Calculated properties

compound, space group, functional, result
Ba3Ag2Zn2P4, #164, r2SCAN+rVV10, partial DOS of Ba 5d states at EF per eV and Ba atom 0.014; partial DOS of Ag 4d states at EF per eV and Ag atom 0.016; partial DOS of Zn 3d states at EF per eV and Zn atom 0.00; partial DOS of P 3p states at EF per eV and P atom 0.036
Ti2Ga3, #43, r²SCAN, partial DOS of Ti 3d states at EF per eV and Ti atom 0.98; partial DOS of Ga 4s states at EF per eV and Ga atom 0.012; partial DOS of Ga 4p states at EF per eV and Ga atom 0.12
IrPd2Ga2, #65, r²SCAN, partial DOS of Ir 5d states at EF per eV and Ir atom 0.12; partial DOS of Pd 4d states at EF per eV and Pd atom 0.13; partial DOS of Ga 4s states at EF per eV and Ga atom 0.025; partial DOS of Ga 4p states at EF per eV and Ga atom 0.11
Ag6Zn3Al, #11, r²SCAN, partial DOS of Ag 4d states at EF per eV and Ag atom 0.040; partial DOS of Zn 3d states at EF per eV and Zn atom 0.004; partial DOS of Al 3p states at EF per eV and Al atom 0.36